Computed values

amorphous ZrSiO4, one H2O molecule, at one cell's bottleneck, in a ring of 4 Zr, 3 Si and 7 O atoms, centred 2.29 Å from the nearest atom of the undisturbed glass, closest contact H to O 1.90 Å, at the transition state; r2SCAN+rVV10 (remark: a learned potential made the glass; for the intact gas, which may also react with the glass); highest harmonic vibrational wavenumber of the guest in the rigid glass: 3750 cm⁻¹; 2nd highest harmonic frequency of the guest (host atoms fixed): 3650 cm⁻¹; 3rd highest guest harmonic frequency in the frozen-host approximation: 1610 cm⁻¹; ω_harm of the guest (4th highest mode, fixed host): 590 cm⁻¹; ω_harm of the guest (5th highest mode, fixed host): 490 cm⁻¹; ω_harm of the guest (6th highest mode, fixed host): 400 cm⁻¹